{"formula": "NbHfC2", "sg": "No. 123", "case": "substitutional Ta impurity at the Hf site, sublattice concentration 1/8", "xc": "DFT-PBEsol", "density of states within about 0.4 eV of the Fermi level [states/eV per atom]": 0.287}
{"formula": "bulk Janus 3R-MoSSe", "case": "nanosheet, 1L", "xc": "SevenNet-l3i5+D3(BJ) (machine-learned potential)", "cleavage energy [J/m²]": 0.53}
{"formula": "CoMnTaSc", "sg": "No. 99", "xc": "DFT-PBEsol", "remark": "without LO-TO splitting", "top optical phonon [cm⁻¹]": 288}
{"formula": "FeMnCaP2", "sg": "No. 119", "xc": "DFT-PBEsol", "computed band gap [eV]": 0.00}
{"formula": "InPt5P", "sg": "No. 123", "case": "substitutional Ga impurity at the P site, sublattice concentration 1/4", "xc": "DFT-PBE", "density of states within about 0.4 eV of the Fermi level [states/eV per atom]": 0.294}
{"formula": "PdNi", "sg": "R-3m", "case": "Al substituting for Ni, 25% Al", "xc": "DFT (LDA)", "remark": "doubtful", "density of states within about 0.4 eV of the Fermi level [states/eV per atom]": 1.122, "spin polarisation near the Fermi level [%]": -26.26}
{"formula": "VHfO4(010) slab", "sg": "No. 7", "case": "14.8 Å thick film", "xc": "PW91", "electron affinity [eV]": 4.50}
{"formula": "Fe2CaSi4O12", "sg": "No. 5", "case": "substitutional N impurity at the O site (site 5 of 6), sublattice concentration 1/24", "xc": "DFT-r2SCAN", "remark": "not the ground state", "computed widest gap near the Fermi level [eV]": 1.062, "computed gap between filled and empty levels [eV]": 1.062}
{"formula": "VTa2N3(10-11) slab", "sg": "No. 189", "case": "4.8 Å thick film", "xc": "DFT (LDA)", "remark": "doubtful: it includes the strain energy of another functional's geometry", "surface energy [J/m²]": 2.76}
{"formula": "BiMg3(111) slab", "sg": "No. 221", "case": "15.8 Å thick film", "xc": "PBE+D3(BJ)", "remark": "doubtful", "density of states within about 0.2 eV of the Fermi level [states/eV per atom]": 0.437}
{"formula": "Bi5SbTe9", "sg": "No. 8", "case": "nanosheet, 1L", "xc": "r²SCAN+D3(BJ)", "electron affinity [eV]": 4.28}
{"formula": "ordered Hf0.5Zr0.5O2(010) slab", "sg": "No. 59", "case": "7.1 Å thick film", "xc": "DFT (LDA)", "mean distance to the nearest neighbour [Å]": 1.997, "distance between the film's outermost nuclei [Å]": 5.630, "shortest distance between two atoms [Å]": 1.966}
{"formula": "Ti2PtNiGe2", "sg": "R3m", "xc": "MACE-MPA-0 (machine-learned potential)", "energy of formation [eV per atom]": -0.72}
{"formula": "SnW2NbS8", "sg": "No. 187", "case": "substitutional Te impurity at the S site (site 2 of 4), sublattice concentration 1/24", "xc": "rev-vdW-DF2", "substitution energy [eV]": 1.33}
{"formula": "Al2PdAg(110) slab", "sg": "No. 225", "case": "8.9 Å thick film", "xc": "DFT-r2SCAN", "computed band gap [eV]": 0.00}
{"formula": "Al5BN6", "sg": "P-62m", "xc": "r²SCAN+rVV10", "volume [Å³ per atom]": 11.8}
{"formula": "face-centered cubic metallic silver(111) slab", "case": "12.0 Å thick film", "lab value": "Ag (Fm-3m): mean surface energy 1.14 J/m²", "xc": "WC", "remark": "doubtful: it includes the strain energy of another functional's geometry", "surface energy [J/m²]": 1.02}
{"formula": "rock-salt YSe", "sg": "Fm-3m", "case": "(001) surface, 8.5 Å film", "xc": "optB86b-vdW", "remark": "doubtful: it includes the strain energy of another functional's geometry", "surface energy [J/m²]": 0.66}
{"formula": "Cu3LiO2", "sg": "No. 166", "case": "neutral Li monovacancy, relative to the pure elements, supercell of 24 atoms", "xc": "MACE-MPA-0+D3(BJ) (machine-learned potential)", "defect formation energy [eV]": 2.52}
{"formula": "EuLaP2O8", "sg": "No. 119", "xc": "DFT-PBEsol", "density of states within about 0.4 eV of the Fermi level [states/eV per atom]": 0.712, "spin polarisation near the Fermi level [%]": 93.87, "largest spin moment on one atom [μB]": 6.025}
{"formula": "fergusonite yttrium orthoniobate", "case": "substitutional N impurity at the O site (4-fold site), 3.12% N doping", "xc": "DFT-r2SCAN", "lattice constant a [Å]": 7.070, "lattice constant b [Å]": 11.01, "lattice constant c [Å]": 5.075, "mean distance from the doped site to its nearest neighbour [Å]": 1.967, "change in volume per atom [%]": 0.301}
{"formula": "zinc metagermanate ilmenite", "xc": "PBE+D3", "remark": "doubtful: it includes the strain energy of another functional's geometry", "energy of formation [eV per atom]": -1.65}
{"formula": "Hf3C2N(010) slab", "sg": "No. 71", "case": "9.1 Å thick film", "xc": "DFT-PBEsol", "surface energy [J/m²]": 1.86}
{"formula": "MoSeTe", "sg": "P-3m1", "case": "sheet, 1 layer", "xc": "rev-vdW-DF2", "remark": "doubtful", "ionization potential [eV]": 4.99}
{"formula": "B3 magnesium selenide(110) slab", "case": "4.2 Å thick film", "xc": "DFT-PBEsol", "surface energy [J/m²]": 0.44}
{"formula": "Al4Ni11Cu", "sg": "No. 221", "xc": "DFT (LDA)", "computed band gap [eV]": 0.00}
{"formula": "GeBi2Se2Te2", "case": "neutral Bi monovacancy (next to 3 Se and 3 Te) in a sheet, 28-atom supercell", "xc": "DFT-PBE", "height between the outermost atoms [Å]": 10.76, "mean outward shift of the defect site's first shell of neighbours [Å]": -0.001, "largest shift of a host atom [Å]": 0.599}
{"formula": "Ruddlesden–Popper Sr3Ti2O7", "sg": "I4/mmm", "case": "neutral Sr vacancy (12-fold site), 24-atom cell", "xc": "DFT-PBE", "remark": "doubtful: the moment doesn't fit the electron count, so bands are partly filled on this k-mesh", "net spin moment of the cell [μB]": 1.726, "largest spin moment on one atom [μB]": 0.330}
{"formula": "ordered PbS0.5Te0.5", "sg": "No. 25", "xc": "DFT (LDA)", "computed band gap [eV]": 0.40}
{"formula": "alpha-HgNa(001) slab", "case": "8.0 Å thick film", "xc": "DFT-PBE", "density of states within about 0.2 eV of the Fermi level [states/eV per atom]": 0.397}
{"formula": "Pb4S2SeTe", "sg": "P2/m", "case": "neutral Te-on-Se antisite, 32-atom cell", "xc": "HSE06@PBE", "computed widest gap near the Fermi level [eV]": 0.687, "computed gap between filled and empty levels [eV]": 0.687}
{"formula": "orthorhombic platinum monosilicide(010) slab", "sg": "No. 62", "case": "5.4 Å thick film", "xc": "DFT-PBEsol", "mean distance to the nearest neighbour [Å]": 2.374, "distance between the film's outermost nuclei [Å]": 3.493, "shortest distance between two atoms [Å]": 2.358}